Simulation summary

DSH run on orthorhombic LuCl3 in Pmmn, #59 finished: calculated Eg (direct) = 7.123 eV, median optical excitation energy = 12.59 eV
DD-PBE0 run on cubic YbTlBr3 in Pm-3m, #221 (remark: 4f levels left out) finished: calculated Eg (direct) = 5.617 eV